Computed values

Nb2TaMo in Fm-3m | HSE06 hybrid DFT | DOS within ~0.2 eV of EF: 0.879 states/eV per atom | average Fermi velocity: 7.326 10⁵ m/s
NbCo2Cu in I4/mmm, on the lattice of MoCo2Cu | optB86b-vdW | DOS within ~0.2 eV of EF: 0.921 states/eV per atom | average Fermi velocity: 2.795 10⁵ m/s | largest local spin magnetic moment μ_spin: 0.000 Bohr magnetons
C₅H₄N₂O₂ in P2₁/m, no. 11, at 3 GPa | rVV10 | minimum optical phonon frequency ω_min at the Γ point (imaginary modes negative): 54.68 cm^-1
Ti₆PdSe₂ in P-62m, no. 189 | HSE06 hybrid DFT | K0: 148 GPa